Simulation summary

InGa$_{2}$Sb$_{3}$ [Cm], (010) surface plane, 13.5 Å film
functional: DFT (PBE)
VBM depth below vacuum: 4.48 eV

Sb2S3 [R-3m], sheet, 2 layers
functional: DFT (LDA)
VBM depth below vacuum: 5.57 eV

Hg$_{3}$O$_{2}$Cl$_{2}$ [P2$_{1}$/c], (001) surface plane, 6.4 Å film
functional: DFT (PBE)
remark: doubtful: the cells may differ in a second way, such as a distortion that only some of them made, so their differences needn't come from the stated change
VBM depth below vacuum: 6.64 eV

InS [P63/mmc], sheet, 2 layers
functional: hybrid DFT (HSE06)
VBM depth below vacuum: 6.61 eV

SrCl2 [Pnnm], (100) surface, 16.5 Å film
functional: HSE06@PBE
VBM depth below vacuum: 8.49 eV

HfSSe [P3m1], sheet, 3 layers
functional: PBE+D3(BJ)
VBM depth below vacuum: 5.72 eV

AsI3 [P-31m], sheet, 1 layer
functional: PBE+D3(BJ)
VBM depth below vacuum: 6.14 eV

BiBr$_{3}$, sheet
functional: WC
VBM depth below vacuum: 7.25 eV

ScTlSe$_{2}$ [R$\bar{3}$m], (11$\bar{2}$0) surface plane, 3.9 Å film
functional: DFT (PBE)
VBM depth below vacuum: 5.39 eV

AlN, (11$\bar{2}$0) surface plane, 7.8 Å film
functional: DFT (PBEsol)
VBM depth below vacuum: 5.72 eV
experiment: AlN (P63mc): ionisation energy 9.5 eV (air-exposed epitaxial film, unchanged after sputter and anneal, synchrotron ARUPS)

BaCa$_{2}$S$_{3}$ [P$\bar{3}$m1], (11$\bar{2}$0) surface plane, 6.2 Å film
functional: DFT (PBEsol)
VBM depth below vacuum: 3.86 eV

In3PAs2 [P3m1], (11-20) surface, 8.6 Å film
functional: DFT (LDA)
VBM depth below vacuum: 5.17 eV

InCu$_{3}$O$_{2}$ [R$\bar{3}$m], (0001) surface plane, 6.5 Å film
functional: DFT (PBE)
VBM depth below vacuum: 4.72 eV

CaCd$_{2}$As$_{2}$ [P$\bar{3}$m1], (11$\bar{2}$0) surface plane, 8.7 Å film
functional: DFT (PBEsol)
VBM depth below vacuum: 4.25 eV

wurtzite GaSb [P6$_{3}$mc], (11$\bar{2}$0) surface plane, 4.3 Å film
functional: PBEsol+D3
VBM depth below vacuum: 5.01 eV
experiment: GaSb (F-43m): ionisation energy 4.91 eV

rock-salt PbTe, (110) surface plane, 13.7 Å film
functional: DFT (PBEsol)
VBM depth below vacuum: 4.73 eV
experiment: PbTe (Fm-3m): ionisation energy 4.9 eV (photoemission threshold)